Calculated properties

Compound	Space group	Case	Theory	Remark	Result
(001)-oriented FeSi-type CrSi surface	-	9.1 Å film	PBEsol	doubtful	surface energy 2.53 J/m²
Cd2HgZnTe4	I-4	Bi substituting for Hg, 1 in 4	PBE	doubtful	substitution energy 1.20 eV
Zr2TaC3	P-3m1	neutral antisite Zr on the Ta sublattice, 24-atom cell	r2SCAN	-	density of states within about 0.4 eV of the Fermi level 0.204 states/eV per atom
HfZrTiGeO8	I-4	-	PBE	-	transverse speed of sound in a polycrystal 2.843 km/s; elastic Debye temperature 432.0 K
(11-20)-oriented CdInAlO4 surface	R3m	5.0 Å film	PBE	-	ionization potential 5.59 eV
(010)-oriented monoclinic KO3Cl surface	-	11.2 Å film	revTPSS	-	electron affinity 1.16 eV
(001)-oriented beta-PtI2 surface	-	13.4 Å film	PBEsol	-	ionization potential 5.78 eV
IrCoNiSi6	Imm2	(100) surface, 3.8 Å film	PBE	doubtful: it includes the strain energy of another functional's geometry	surface energy 1.51 J/m²